Computed values

monoclinic HfO2 (space group P21/c), C_O–Ta_Hf pair, charge -2, spin 1/2, on the O site with 4 Hf at a mean 2.20 Å, about C1 symmetry, nucleus: Hf with 7 O at 2.05 to 2.27 Å, 3.4 Å from the atom with the most spin by DFT-HSE06 (remark: hardly checked against measurements for such a metal; the isotropic part lacks core polarization) → A_iso(¹⁷⁷Hf) 8.50 MHz, axial part (A∥ − A_iso)/2 of the ¹⁷⁷Hf hyperfine tensor -0.28 MHz
elementary step SiHCl3* → SiHCl2* + Cl* on CoSi(100) (Co/Si termination) precovered with 8.5 Cl nm⁻², 1.17 nm² cell by harmonic transition-state theory on RPBE//rev-vdW-DF2 (remark: the surface itself rearranges; the saddle has no imaginary mode on a rigid slab; the layer rearranges into a higher form than its reference, and a lower one may exist; the reactant is unbound in this method, so this means little) → base-10 logarithm of the forward reaction rate constant in s⁻¹ at 200 °C -35.1, base-10 logarithm of the forward reaction rate constant in s⁻¹ at 300 °C -27.1, base-10 logarithm of the forward reaction rate constant in s⁻¹ at 400 °C -21.4
Nb2N (space group P-31m), V_N–F complex, the lowest of the inequivalent N sites, F next to 6 Nb, including the vacancy's formation, F taken from HF with release of H2, removed N referred to the pure element by r2SCAN+rVV10 on rescaled r2SCAN geometries (remark: not checked against measurements) → dissolution energy neglecting zero-point vibrations 4.75 eV, E_sol incl. r2SCAN ZPE 4.68 eV
PbS (space group Fm-3m), cleavage fracture on (111) planes, cut between atomic planes 1.73 Å apart, with Pb outermost on one side and S on the other by DFT-r2SCAN → energy per unit area to pull the two half-crystals rigidly apart by 1.05 Å 1.209 J/m^2, energy per unit area to pull the two half-crystals rigidly apart by 1.4 Å 1.727 J/m^2, energy per unit area to pull the two half-crystals rigidly apart by 1.9 Å 2.232 J/m^2, energy per unit area to pull the two half-crystals rigidly apart by 2.6 Å 2.584 J/m^2, energy per unit area to pull the two half-crystals rigidly apart by 3.6 Å 2.782 J/m^2
adsorbate-free Cu(111), O atom (bonded to C and Si) of intact adsorbed SiMe(OMe)3, coverage 1.14 per nm² by r2SCAN ΔSCF on r2SCAN+rVV10 geometries (remark: its lab check passed, but had no case like this; the hole is probably overscreened in this small cell; a charge-transfer final state, so the main line may lie higher) → O 1s binding energy (referenced to the Fermi level, calibrated to one measured line) 533.30 eV
amorphous indium-zinc oxide (1:3 In:Zn), In atom (neighbours O at 2.07, 2.09, 2.09, 2.13 and 2.27 Å; nearest metal Zn at 3.03 Å; 2.8 Å from the defect) at interstitial H (charge +1; as a hydroxyl; nearest metals Zn at 2.4 Å, Zn at 2.5 Å, Zn at 2.7 Å, In at 2.8 Å and Zn at 3.0 Å) by HSE06 ΔSCF on r2SCAN geometries (remark: not checked against measurements; a learned potential made the glass; without the cell's charged background, about 0.2 eV higher per unit of positive charge) → core-electron binding energy shift ΔCEBE of In 3d from the In mean in the defect-free film 0.26 eV
diamond cubic Si (space group Fd-3m), Au substitutional complexed with an interstitial vanadium atom, charge +2, spin 1, about C2v symmetry, nucleus: V with 9 Si at 2.45 to 2.77 Å and 1 Au at 2.75 Å, part of the defect and with the most spin by DD-PBE0 on HSE06 geometries → spin density integrated over the atom's Voronoi cell 1.820 electrons
amorphous gallium-zinc oxide (2:1 Ga:Zn), O atom (bonded to 1 Ga and 2 Zn; 3.68 Å from the defect) at interstitial H (charge +1; as a hydroxyl; nearest metals Ga at 2.3 Å, Zn at 2.6 Å, Zn at 2.6 Å, Ga at 3.0 Å and Zn at 3.3 Å) by DFT-r2SCAN (remark: such values missed their lab check; a learned potential made the glass) → NQCC C_Q for ¹⁷O 4.54 MHz, ηQ 0.35
Ge(100)-(2×1), with one F on each dimer atom, etch step (*Ge)2(*GeF)GeF + H2O(g) + H2O(g) → (*Ge)2(*GeF)Ge(OH) + HF(g) + H2O(g) (H2O replacing F, with a second H2O as the proton's relay), 1.28 nm² cell by rev-vdW-DF2//r2SCAN+rVV10 (remark: r2SCAN+rVV10 missed its lab check on barriers) → reaction barrier measured from the adsorbed initial state 0.22 eV, ETS (relative to separated reactants) -1.15 eV, activation energy of the reverse reaction starting from the adsorbed products 0.07 eV, overall reaction barrier, taken as the greatest climb from any state to a later one on the energy profile including desorption 1.52 eV
reaction Ir(MeCp)(cod)* → Ir(cyclo[CCH2CH2CHCHCH2CH2CH])(MeCp)* + H* on Ir(211), cod: 1,5-cyclooctadiene by optB88-vdW//rev-vdW-DF2 (remark: the same calculation in rev-vdW-DF2 missed its lab check; an adsorbate's ring lies on the surface, and has nearly left its metal) → Ea from the adsorbed reactant 0.44 eV
Ti(CH3)Cl3* + H* → Ti(CH3)Cl2* + HCl* on Al-terminated Al3Ti(110) with a H precoverage of 17.1 per nm², 1.4 nm² cell by RPBE//rev-vdW-DF2 (remark: the barrier may be too high, as the path starts above the reactants' lowest state; the surface itself rearranges; the layer rearranges into a higher form than its reference, and a lower one may exist; the search may have missed a lower arrangement of the layer; a lower path, on which other bonds change too, may exist) → transition-state energy relative to the separately adsorbed reactants 2.88 eV
O-vacancy–H complex near the SiO2/Si0.75Ge0.25(110) interface (Si0.75Ge0.25 strained to Si), 0.3 Å into the amorphous SiO2 from interface 1 by TASK (remark: one site in one model; the same calculation in HSE06 missed its lab check) → (+1/0) charge transition level above the VBM of Si0.75Ge0.25 0.18 eV, (0/-1) charge transition level above the VBM of Si0.75Ge0.25 0.53 eV
surface reaction MoO2I2_ads → MoO2I_ads + I_ads on Mo(321) with 16.2 × 10¹⁴ cm⁻² of preadsorbed B, 1.11 nm² cell by harmonic transition-state theory on r2SCAN+rVV10//rev-vdW-DF2 (remark: the same calculation in rev-vdW-DF2 missed its lab check on clean surfaces' barriers; the search may have missed a lower arrangement of the layer; no saddle was found on the path; may be too fast, as any rise to the separated fragments isn't counted) → log10 of the reactive sticking probability at 300 °C 0.0
the aqueous cleavage of the Zr-O bond of Zr(OSiH3)2(OH)-OSiH3 (a cluster model of a silicate of Zr) by water, 3 further explicit waters, in pure water, hydrolysis by PBE0-D3(BJ)/SMD//B3LYP-D4 (remark: this method missed its lab check; the change with temperature is unreliable; the metal has fewer neighbors than in many solids, so may react far more easily than its film; the metal may hold too few waters; ωB97M-V's barriers on metals are below measured ones; forms with a further bridge, which can be much lower, were left out) → log10 of the Eyring rate constant per bond (s⁻¹) in pure water at 80 °C 6.5, log10 of the Eyring rate constant per bond (s⁻¹) in pure water at 160 °C 6.3
α-Al2O3, Zr_Al–H_i pair, charge -2, spin 1, about C3 symmetry, nucleus: O with 4 Al at 1.84 to 2.00 Å, 3.21 Å from the atom with the most spin, mean of 3 alike by DFT-HSE06 → ¹⁷O A_iso -9.34 MHz, anisotropic ¹⁷O hyperfine coupling constant b (A∥ = a + 2b) -0.85 MHz, ¹⁷O NQCC 2.25 MHz, quadrupolar asymmetry parameter ηQ 0.44, spin density integrated over the atom's Voronoi cell 0.026 electrons, Ns↑ − Ns↓ in the atom's PAW sphere 0.002 electrons
second intermediate in the cleavage of the Si–Sn bond of the SiGeSn cluster model SiH2(OH)-SnH3 by HF2⁻ in aqueous solution, 3 further explicit waters, etchant at 1 mol/L, associative path; at this point: with the bond broken and a new group on the center by B3LYP-D4/C-PCM → distance between the central Si and the leaving Sn 4.472 angstrom, new-bond length d(Si–F) 1.635 angstrom, angle between the newly formed bond and the leaving-group bond 169 °
amorphous InGaZnO4 with 6.9 OH/nm², band of the Ga-O stretch of OH bonded to Ga (one mode per cell) at the reacting site after the step O-H* + Si(OEt)4 → O-Si(OEt)3* + EtOH, 1.2 nm² cell by r2SCAN+rVV10 (remark: one small patch, and a learned potential made the glass; the product may have lower forms) → ⟨d⟩ of the stretching bonds 1.786 angstrom, Cartesian interatomic force constant along the bond 19.9 eV/Å²
monoclinic HfO2(010) between W(110) electrodes, C on O's site (1.4 Å outside the electrode's outer plane; nearest its centre are C at 0.0 Å, W at 2.1 Å and W at 2.1 Å) in a stack by PBEsol on r2SCAN geometries (remark: atoms' shifts narrowly missed their lab check; one small model of the interface; atoms move off their sites) → defect-induced chemical shift of the tungsten 4f binding energy (initial state, one atom, lower-valued of 2 environments at 2.1 Å from the defect centre) -0.05 eV, initial-state ΔBE(W 4f) due to the defect (single atom, higher ΔBE of 2 site types 2.1 Å from defect center) 0.03 eV, defect-induced initial-state W 4f CLS of a single atom at 2.2 Å from the centre of the defect 0.11 eV, defect-induced initial-state Hf 4f CLS of a single atom at 2.2 Å from the centre of the defect -0.43 eV, defect-induced initial-state Hf 4f CLS of a single atom at 2.4 Å from the centre of the defect -0.03 eV, defect-induced initial-state O 1s CLS of a single atom at 2.7 Å from the centre of the defect -0.11 eV
non-crystalline ZrO2, one triplet O2 molecule, at one cell's bottleneck, centred 1.53 Å from the nearest atom of the undisturbed glass, closest contact O to Zr 2.12 Å by PBE0-D3(BJ) on r2SCAN+rVV10 geometries (remark: not checked against measurements; a learned potential made the glass; bonds of the glass change; the search can miss sites where the gas takes an electron or reacts; for the intact gas, which may also react with the glass; the gas reacts beyond the saddle; a lower path may be missing) → permeation activation energy EP (maximum along the most favorable pathway through the glass, measured from the free gas) 4.43 eV
IrCl(CO)3 + CH4 → IrH(CH3)Cl(CO)3 (gas phase, oxidative addition) by transition-state theory with Eckart tunneling on ωB97M-V//ωB97X-D3(BJ) (remark: this method missed its lab check on rates; may be far slower at low pressure) → common logarithm of the high-pressure limiting rate coefficient in cm³ molecule⁻¹ s⁻¹ at 100 °C -32.3, common logarithm of the high-pressure limiting rate coefficient in cm³ molecule⁻¹ s⁻¹ at 200 °C -28.2, common logarithm of the high-pressure limiting rate coefficient in cm³ molecule⁻¹ s⁻¹ at 300 °C -25.4, common logarithm of the high-pressure limiting rate coefficient in cm³ molecule⁻¹ s⁻¹ at 400 °C -23.4
(Zn + Sb)-doped rutile TiO2 (16-f.u. cell, Ti sites substituted with 1 Zn and 2 Sb), lowest arrangement found, stress-free, space group Fmm2, the ideal rutile cell's axes a ≤ b, single domain at 0 K and fixed strain by DFT (LDA) (remark: the same calculation in r2SCAN+rVV10 missed its lab check; the rutile cell can't hold a distortion that may lower it; functionals disagree on whether it's polar; undoped rutile TiO2 comes out much too soft) → εr along c between E = −1 and +1 MV/cm 207, field-induced polarisation along c at 1 MV/cm, stiffer sense 17.44 μC/cm², electrostatic energy density stored under a c-axis field of 1 MV/cm in the stiffer sense 6.75 J/cm³, field-induced polarization at 1 MV/cm along c (softer field polarity) 19.03 μC/cm², energy storage density at 1 MV/cm in the softer direction along the c axis 7.40 J/cm³
Ta4N5 (space group I4/m), Au_Ta by DFT-r2SCAN (remark: not checked against measurements) → Au impurity formation energy, referenced to bulk Au and bulk Ta 6.16 eV
bare Ta(110), surface Ta atom (bonded to 10 Ta, and to 2 C of the adsorbate; 0.1 Å above the adsorbate-free surface's top heavy atom; one of 3 alike) beside the adsorbed product of the step RuCp2 → Ru(C5H5)* + C5H5*, coverage 0.81 per nm² by r2SCAN ΔSCF on r2SCAN+rVV10 geometries (remark: its lab check passed, but had no case like this; the product may have lower forms) → Ta 4f7/2 binding energy (referenced to the Fermi level, calibrated to one measured line) 22.23 eV, XPS chemical shift of Ta 4f7/2 from the substrate component 0.66 eV, Ta 4f7/2 initial-state shift vs. the substrate line 0.71 eV, final-state relaxation term in BE(Ta 4f7/2) − BE(substrate Ta 4f7/2) -0.05 eV
zincblende GaP, Tc-for-Ga substitution, charge -1, spin 1/2, about C3v symmetry, nucleus: Ga with 4 P at 2.34 to 2.36 Å, 3.79 Å from the atom with the most spin, mean of 3 alike by DFT-HSE06 (remark: rough, as it's sensitive to the k-mesh; the isotropic part lacks core polarization) → isotropic hf interaction constant a of ⁶⁹Ga -27.0 MHz, axial hyperfine coupling constant b of ⁶⁹Ga (with A∥ = a + 2b) -1.75 MHz